Computed values

At the BEEF-vdW level, an ultrathin sheet of orthorhombic Sn3ZnO4 [Amm2] (2 ML) shows a hole effective mass (harmonic mean over directions) of 1.209 mₑ.
According to r2SCAN+SOC, tetragonal Sr2Ca2Bi2S [I4/mmm] has a hole effective mass (harmonic mean over directions) of 0.166 mₑ.
At the rVV10 level, trigonal Li2PdI6 [P-31m] shows a hole effective mass (harmonic mean over directions) of 0.595 mₑ, a GH of 3.90 GPa, a Young's modulus (Voigt–Reuss–Hill average) of 10.81 GPa, a C11 of 33.73 GPa and a C12 of 10.35 GPa.
At the PBEsol+D3 level, MgZnCdSe2Te [Cmc21] shows a hole effective mass (harmonic mean over directions) of 0.279 mₑ.
At the MS2 level, K2NaNbSe4 [I-42m] shows a hole effective mass (harmonic mean over directions) of 0.940 mₑ.
According to PBEsol, orthorhombic YMoN3 [Ama2] has a hole effective mass (harmonic mean over directions) of 0.829 mₑ, a GH of 62.14 GPa, a Young's modulus (Voigt–Reuss–Hill average) of 161.7 GPa, an isotropic Poisson ratio (VRH) of 0.301 and an aggregate compressional wave velocity VP of 6.449 km/s.
At the r2SCAN level, monoclinic Sc2AlN3 [C2/m] shows a hole effective mass (harmonic mean over directions) of 0.434 mₑ, a GH of 158.8 GPa, a Young's modulus (Voigt–Reuss–Hill average) of 385.8 GPa, an isotropic Poisson ratio (VRH) of 0.215, an aggregate compressional wave velocity VP of 10.15 km/s and a transverse acoustic velocity vT in polycrystalline form of 6.119 km/s.
At the optPBE-vdW level, orthorhombic K3NbSe2Te2 [Fmm2] shows a hole effective mass (harmonic mean over directions) of 0.805 mₑ.
According to HSE06, monoclinic Ga4AlIn3As6Sb2 [Cm] has a hole effective mass (harmonic mean over directions) of 0.118 mₑ.
According to HSEsol, Na3AgAu2C6 [C2/m] has a hole effective mass (harmonic mean over directions) of 0.782 mₑ, a GH of 23.65 GPa, a Young's modulus (Voigt–Reuss–Hill average) of 60.84 GPa, a maximum zone-centre vibrational frequency of the computational cell of 2080 1/cm, a ΔE_mix vs. P4/mmm NaAgC2 and P4/mmm NaAuC2 of -1.933 meV/atom and an isotropic Poisson ratio (VRH) of 0.286.
According to HSE06, NaRhSe2 [R-3m] (remark: doubtful) has a hole effective mass (harmonic mean over directions) of 2.245 mₑ.
At the PBEsol level, monoclinic Ba2SrCaSe4 [P2/m] shows a hole effective mass (harmonic mean over directions) of 0.442 mₑ, a GH of 25.88 GPa, a Young's modulus (Voigt–Reuss–Hill average) of 64.86 GPa, an isotropic Poisson ratio (VRH) of 0.253, an aggregate compressional wave velocity VP of 4.048 km/s and a transverse acoustic velocity vT in polycrystalline form of 2.327 km/s.
According to r2SCAN, Y5Ru2O12 [C2/m] has a hole effective mass (harmonic mean over directions) of 2.696 mₑ.
At the r2SCAN level, MgAl2S4 [I-42m] shows a hole effective mass (harmonic mean over directions) of 1.166 mₑ, a GH of 23.95 GPa, a Young's modulus (Voigt–Reuss–Hill average) of 61.62 GPa, a C11 of 72.90 GPa, a C12 of 55.03 GPa and a C13 of 29.99 GPa.
At the r2SCAN level, tetragonal K3RbCl8F4 [I4/mmm] (remark: doubtful) shows a hole effective mass (harmonic mean over directions) of 2.186 mₑ.
According to PBEsol, triclinic K3ScH4F2 [P-1] (remark: doubtful) has a hole effective mass (harmonic mean over directions) of 1.810 mₑ.
According to SOGGA, monoclinic ScBi3Se6 [P21/m] has a hole effective mass (harmonic mean over directions) of 0.855 mₑ.
At the PBEsol level, monoclinic MgZn2HgSSe3 [Pm] shows a hole effective mass (harmonic mean over directions) of 0.213 mₑ, a GH of 20.22 GPa, a Young's modulus (Voigt–Reuss–Hill average) of 54.41 GPa, a maximum zone-centre vibrational frequency of the computational cell of 322.6 1/cm, a ΔE_mix vs. Pm Mg3HgSSe3 and Pm Zn3HgSSe3 of 2.024 meV/atom and an isotropic Poisson ratio (VRH) of 0.345.
According to r2SCAN+D3(BJ), YSc2N3 [Cmcm] has a hole effective mass (harmonic mean over directions) of 0.363 mₑ.
According to r2SCAN, Be3HgTe3S [R3m] has a hole effective mass (harmonic mean over directions) of 0.297 mₑ, a GH of 30.60 GPa, a Young's modulus (Voigt–Reuss–Hill average) of 78.16 GPa, a ΔE_mix vs. P-43m Be3HgTe4 and P-43m Be3HgS4 of 54.17 meV/atom, an isotropic Poisson ratio (VRH) of 0.277 and an aggregate compressional wave velocity VP of 4.165 km/s.
At the BEEF-vdW level, monoclinic NaAuPbSe2 [P2/c] shows a hole effective mass (harmonic mean over directions) of 0.549 mₑ.
According to LDA, Sr5N2SeS [Cm] has a hole effective mass (harmonic mean over directions) of 1.503 mₑ.
According to rSCAN, tetragonal SrPbSn2O6 [I-42m] has a hole effective mass (harmonic mean over directions) of 1.399 mₑ.
According to r2SCAN, tetragonal Mg3SnSe4 [I-42m] has a hole effective mass (harmonic mean over directions) of 0.744 mₑ.
At the PBEsol level, monoclinic In3Ga5P4As4 [Cm] shows a hole effective mass (harmonic mean over directions) of 0.116 mₑ and a ΔE_mix vs. Pmc21 In2PAs and Pmc21 Ga2PAs of 25.27 meV/atom.
At the r2SCAN+D3(BJ) level, monoclinic InGa3Te2S2 [Pm] (remark: doubtful) shows a hole effective mass (harmonic mean over directions) of 0.349 mₑ.
At the MS1 level, monoclinic Nb3VO10 [Pm] (remark: doubtful) shows a hole effective mass (harmonic mean over directions) of 2.942 mₑ.
At the PBEsol level, Al2SiSe [I-42d] shows a hole effective mass (harmonic mean over directions) of 0.556 mₑ, a GH of 31.13 GPa, a Young's modulus (Voigt–Reuss–Hill average) of 80.25 GPa, a C11 of 89.63 GPa, a C12 of 51.66 GPa and a C13 of 48.03 GPa.
At the PBEsol level, Al2GaB3N6 [P31m] shows a hole effective mass (harmonic mean over directions) of 0.839 mₑ, a GH of 142.0 GPa, a Young's modulus (Voigt–Reuss–Hill average) of 358.3 GPa, a maximum zone-centre vibrational frequency of the computational cell of 1030 1/cm, a ΔE_mix vs. P3m1 AlBN2 and P3m1 GaBN2 of -1.647 meV/atom and an isotropic Poisson ratio (VRH) of 0.262.
According to PBEsol+D3, an ultrathin sheet of monoclinic ordered In0.5Ga0.5Se [C2/m] (2 ML) has a hole effective mass (harmonic mean over directions) of 3.409 mₑ.
According to HSE06, monoclinic RbLiCuAs [P21/m] has a hole effective mass (harmonic mean over directions) of 0.378 mₑ.
According to vdW-DF-cx, K2Na2PbO4 [C2/m] (remark: doubtful) has a hole effective mass (harmonic mean over directions) of 1.568 mₑ.